First-principles data

compound & space group & measured & method & ΔH_f [eV/atom] \\
\hline
KUSbO6 & Ima2 & - & r2SCAN & -2.44 \\
Zr-Cu-Ga compound Zr4CuGa3 & Pmm2 & - & r2SCAN & -0.54 \\
Rb3Sc3CrTe8 & R-3m & - & r2SCAN+rVV10 & -1.21 \\
hafnium fluoride HfF4 & I4_1/amd & HfF4 (monoclinic, C2/c): formation enthalpy = -461.4 kcal/mol (298 K) & r2SCAN & -4.03 \\